Formula & System & Method & CQ(⁶⁹Ga) [MHz] & Spin-up minus spin-down electron count in the atom's Voronoi cell [electrons] \\
\hline
wurtzite gallium nitride & Ru_Ga, charge 0, spin 1/2, about Cs symmetry, nucleus: Ga with 4 N at 1.91 to 1.95 Å, 3.25 Å from the atom with the most spin, mean of 2 alike & r2SCAN on HSE06 geometries & -4.92 & 0.013 \\